Simulation summary

According to r2SCAN+D3(BJ), monoclinic Ge2Bi2TeSe5 (Cm) has an electron effective mass m* of 0.15 m_e.
According to DFT-r2SCAN, triclinic AlIn5SbAs5 (P1) (remark: doubtful: the gap is so narrow that the bands may be inverted) has an electron effective mass m* of 0.04 m_e.
According to DFT-PBEsol, trigonal CaAl2C2 (P-3m1) has an electron effective mass m* of 0.38 m_e.
According to DFT-HSE06, trigonal LaTiBiO6 (P312) has an electron effective mass m* of 0.63 m_e.
At the LMBJ level, tetragonal CsMgAs (P4/nmm) shows an electron effective mass m* of 0.41 m_e.
According to DFT-r2SCAN, Rb4Pd2Se3S (Cm) (remark: doubtful) has an electron effective mass m* of 0.68 m_e.
According to HSE06+D3(BJ), AgGaP2Se6 (C2) has an electron effective mass m* of 0.23 m_e.
According to BEEF-vdW, monoclinic AgGaSTe (Cc) has an electron effective mass m* of 0.08 m_e.